Calculated properties

crystal & symmetry & system & functional & remark & result \\
\hline
hexagonal GaN & - & copper on the gallium site ($\mathrm{Cu_{Ga}}$) & r²SCAN, against HSE06's band edges & - & depth of the donor charge transition level from the CBM 2.51 eV; acceptor level above the VBM 1.51 eV; deepest defect energy level (above the VBM or below the CBM, whichever is closer) 1.51 eV \\
tetragonal MgBeSn$_2$P$_4$ & No. 82 & silver interstitial ($\mathrm{Ag_{i}}$) & r²SCAN, against HSE06's band edges & - & depth of the donor charge transition level from the CBM 0.40 eV; acceptor level above the VBM 1.47 eV; deepest defect energy level (above the VBM or below the CBM, whichever is closer) 0.40 eV \\
Mg2SnGeP4 & I-4 & Bi on Ge's site & r²SCAN, against HSE06's band edges & - & depth of the donor charge transition level from the CBM 1.24 eV; acceptor level above the VBM 1.60 eV; deepest defect energy level (above the VBM or below the CBM, whichever is closer) 1.03 eV \\
monoclinic Cu$_2$HgGeTeS$_3$ & No. 8 & titanium on the copper site ($\mathrm{Ti_{Cu}}$) & r²SCAN, against HSE06's band edges & - & depth of the donor charge transition level from the CBM 0.01 eV; deepest defect energy level (above the VBM or below the CBM, whichever is closer) 0.11 eV \\
monoclinic Cu$_2$ZnSiTe$_2$S$_2$ & No. 5 & cobalt on the silicon site ($\mathrm{Co_{Si}}$) & r²SCAN, against HSE06's band edges & - & depth of the donor charge transition level from the CBM 1.39 eV; acceptor level above the VBM 0.39 eV; deepest defect energy level (above the VBM or below the CBM, whichever is closer) 0.71 eV \\
β-Ga$_2$O$_3$ & - & manganese on the gallium site ($\mathrm{Mn_{Ga}}$) & r²SCAN, against HSE06's band edges & - & depth of the donor charge transition level from the CBM 1.49 eV; acceptor level above the VBM 3.68 eV; deepest defect energy level (above the VBM or below the CBM, whichever is closer) 1.49 eV \\
wurtzite ZnO & - & copper interstitial ($\mathrm{Cu_{i}}$) & a hydrogen-like model (on r²SCAN's band mass) & a hydrogen-like estimate & depth of the donor charge transition level from the CBM 0.03 eV \\
Cu2ZnGeTeS3 & Cm & Ni on Cu's site & r²SCAN, against HSE06's band edges & - & depth of the donor charge transition level from the CBM 0.78 eV; deepest defect energy level (above the VBM or below the CBM, whichever is closer) 0.36 eV; classical capture barrier height in the configuration coordinate diagram 0.70 eV; E$_{peak}$ of the acceptor emission 0.63 eV \\
GeAsSe & Pnna & interstitial S & r²SCAN+rVV10, against HSE06's band edges & - & depth of the donor charge transition level from the CBM 1.70 eV; acceptor level above the VBM 2.14 eV; deepest defect energy level (above the VBM or below the CBM, whichever is closer) 0.57 eV \\
rhombohedral As$_2$Te$_2$Se & No. 166 & iron interstitial ($\mathrm{Fe_{i}}$) & r²SCAN+rVV10, against HSE06's band edges & relaxed again to a volume 8% larger than its try's & depth of the donor charge transition level from the CBM 0.13 eV; acceptor level above the VBM 0.69 eV; deepest defect energy level (above the VBM or below the CBM, whichever is closer) 0.25 eV \\
ZnIn2SnSb4 & I-42m & interstitial H & a hydrogen-like model (on r²SCAN's band mass) & a hydrogen-like estimate & depth of the donor charge transition level from the CBM 0.00 eV; deepest defect energy level (above the VBM or below the CBM, whichever is closer) 0.00 eV \\
tetragonal Cd$_2$SnSiP$_4$ & No. 82 & nickel on the tin site ($\mathrm{Ni_{Sn}}$) & r²SCAN, against HSE06's band edges & - & depth of the donor charge transition level from the CBM 1.66 eV; acceptor level above the VBM 0.55 eV; deepest defect energy level (above the VBM or below the CBM, whichever is closer) 0.68 eV \\
Bi24V2O41 & P222 & Sn on Bi's site & r²SCAN, against HSE06's band edges & - & depth of the donor charge transition level from the CBM 0.60 eV; acceptor level above the VBM 2.20 eV; deepest defect energy level (above the VBM or below the CBM, whichever is closer) 0.60 eV \\
wolframite-type ScNbO4 & P2/c & W on Nb's site & r²SCAN, against HSE06's band edges & - & depth of the donor charge transition level from the CBM 1.01 eV; acceptor level above the VBM 4.59 eV; deepest defect energy level (above the VBM or below the CBM, whichever is closer) 1.01 eV \\
WMoO6 & Amm2 & Bi on Mo's site & r²SCAN, against HSE06's band edges & - & depth of the donor charge transition level from the CBM 1.20 eV; acceptor level above the VBM 1.79 eV; deepest defect energy level (above the VBM or below the CBM, whichever is closer) 1.20 eV \\
hexagonal MoN$_2$ & No. 187 & sulfur on the nitrogen site ($\mathrm{S_{N}}$) & a hydrogen-like model (on r²SCAN's band mass) & a hydrogen-like estimate & depth of the donor charge transition level from the CBM 0.04 eV; deepest defect energy level (above the VBM or below the CBM, whichever is closer) 0.04 eV \\
rhombohedral LaAlO$_3$ & No. 167 & zinc interstitial ($\mathrm{Zn_{i}}$) & r²SCAN, against HSE06's band edges & - & depth of the donor charge transition level from the CBM 0.53 eV; acceptor level above the VBM 4.94 eV; deepest defect energy level (above the VBM or below the CBM, whichever is closer) 1.02 eV \\
monoclinic Zn$_3$TeS$_2$ & No. 9 & sodium interstitial ($\mathrm{Na_{i}}$) & r²SCAN, against HSE06's band edges & - & depth of the donor charge transition level from the CBM 0.05 eV; acceptor level above the VBM 2.53 eV; deepest defect energy level (above the VBM or below the CBM, whichever is closer) 0.05 eV \\
hexagonal Ca$_3$SbBO$_3$ & No. 194 & lithium interstitial ($\mathrm{Li_{i}}$) & r²SCAN, against HSE06's band edges & - & depth of the donor charge transition level from the CBM 0.34 eV; acceptor level above the VBM 2.61 eV; deepest defect energy level (above the VBM or below the CBM, whichever is closer) 0.34 eV \\
monoclinic V$_2$O$_5$ & No. 12 & zirconium on the vanadium site ($\mathrm{Zr_{V}}$) & r²SCAN+rVV10, against HSE06's band edges & - & depth of the donor charge transition level from the CBM 1.60 eV; acceptor level above the VBM 1.54 eV; deepest defect energy level (above the VBM or below the CBM, whichever is closer) 1.54 eV; defect emission peak energy 0.76 eV; classical capture barrier height in the configuration coordinate diagram 0.15 eV \\
zinc blende InAs & No. 216 & lithium interstitial ($\mathrm{Li_{i}}$) & a hydrogen-like model (on r²SCAN+rVV10's band mass) & a hydrogen-like estimate & depth of the donor charge transition level from the CBM 0.00 eV; deepest defect energy level (above the VBM or below the CBM, whichever is closer) 0.00 eV \\
triclinic ordered Ga$_{0.5}$Al$_{1.5}$O$_3$ & No. 2 & gallium interstitial ($\mathrm{Ga_{i}}$) & r²SCAN, against HSE06's band edges & - & depth of the donor charge transition level from the CBM 1.17 eV; acceptor level above the VBM 5.24 eV; deepest defect energy level (above the VBM or below the CBM, whichever is closer) 2.26 eV \\
orthorhombic PrTeI & No. 59 & sodium interstitial ($\mathrm{Na_{i}}$) & r²SCAN+rVV10, against HSE06's band edges & 4f levels left out & depth of the donor charge transition level from the CBM 0.07 eV; deepest defect energy level (above the VBM or below the CBM, whichever is closer) 0.07 eV \\
orthorhombic Ag$_2$SiSe$_3$ & No. 36 & palladium on the silicon site ($\mathrm{Pd_{Si}}$) & r²SCAN+rVV10, against HSE06's band edges & - & depth of the donor charge transition level from the CBM 1.45 eV; acceptor level above the VBM 0.47 eV; deepest defect energy level (above the VBM or below the CBM, whichever is closer) 0.47 eV; defect emission peak energy 0.74 eV; classical capture barrier height in the configuration coordinate diagram 0.49 eV \\
Ca7SnN6 & Ibam & Ni on Sn's site & r²SCAN, against HSE06's band edges & - & depth of the donor charge transition level from the CBM 1.28 eV; acceptor level above the VBM 1.60 eV; deepest defect energy level (above the VBM or below the CBM, whichever is closer) 0.80 eV \\
monoclinic Sn$_3$S$_4$ & No. 12 & gallium interstitial ($\mathrm{Ga_{i}}$) & r²SCAN+rVV10, against HSE06's band edges & - & depth of the donor charge transition level from the CBM 0.03 eV; deepest defect energy level (above the VBM or below the CBM, whichever is closer) 0.08 eV \\
trigonal ordered Ge$_{0.75}$Si$_{0.25}$O$_2$ & No. 154 & lithium interstitial ($\mathrm{Li_{i}}$) & r²SCAN, against HSE06's band edges & - & depth of the donor charge transition level from the CBM 0.94 eV; deepest defect energy level (above the VBM or below the CBM, whichever is closer) 0.94 eV \\
Sb8Se9S3 & P-1 & Ca on Sb's site & r²SCAN+rVV10, against HSE06's band edges & - & depth of the donor charge transition level from the CBM 1.15 eV; acceptor level above the VBM 0.34 eV; deepest defect energy level (above the VBM or below the CBM, whichever is closer) 0.34 eV \\
monoclinic Ga$_7$BN$_8$ & No. 8 & vanadium on the gallium site & r²SCAN, against HSE06's band edges & - & depth of the donor charge transition level from the CBM 1.42 eV; deepest defect energy level (above the VBM or below the CBM, whichever is closer) 1.53 eV \\
NiSi64 & R-3m & Rh on Si's site & r²SCAN, against HSE06's band edges & - & depth of the donor charge transition level from the CBM 0.61 eV; acceptor level above the VBM 0.66 eV; deepest defect energy level (above the VBM or below the CBM, whichever is closer) 0.29 eV; defect emission peak energy 0.44 eV; classical capture barrier height in the configuration coordinate diagram 0.27 eV \\
monoclinic LuTa$_3$O$_9$ & No. 11 & copper interstitial ($\mathrm{Cu_{i}}$) & r²SCAN, against HSE06's band edges & - & depth of the donor charge transition level from the CBM 0.18 eV; deepest defect energy level (above the VBM or below the CBM, whichever is closer) 2.33 eV \\
cubic ordered Mg$_{0.75}$Hg$_{0.25}$S & No. 215 & copper interstitial ($\mathrm{Cu_{i}}$) & r²SCAN, against HSE06's band edges & - & depth of the donor charge transition level from the CBM 0.08 eV; acceptor level above the VBM 2.89 eV; deepest defect energy level (above the VBM or below the CBM, whichever is closer) 0.22 eV \\